DFT results

formula & symmetry & system & method & remark & isotropic ⁷³Ge hyperfine coupling a [MHz] & axial ⁷³Ge hyperfine coupling b (A∥ = a + 2b) [MHz] \\
\hline
zincblende GeSi & - & defect pair of F in an interstitial position and a Ge monovacancy (F$_\text{i}$–V$_\text{Ge}$), an ordered alloy, charge -1, spin 1, about Cs symmetry, nucleus: Ge with 3 Si at 2.39 to 2.42 Å, with the most spin, mean of 3 alike & HSE06 & the isotropic part lacks core polarization & -117 & -7.33 \\
diamond-cubic Ge & Fd-3m & B on Ge's site next to a vacancy of Ge, at the measured lattice, charge 0, spin 1/2, about Cs symmetry, nucleus: Ge with 3 Ge at 2.45 to 2.47 Å, with the most spin & HSE06 & sensitive to the k-mesh; rough, as it's sensitive to the k-mesh; the isotropic part lacks core polarization & -179 & -19.7 \\
rutile GeO$_2$ & No. 136 & oxygen–germanium divacancy (VO–VGe), charge -1, spin 1/2, about Cs symmetry, nucleus: Ge with 6 O at 1.87 to 1.95 Å, 3.36 Å from the atom with the most spin & DD-PBE0 on HSE06 geometries & the isotropic part lacks core polarization & 0.59 & -0.06 \\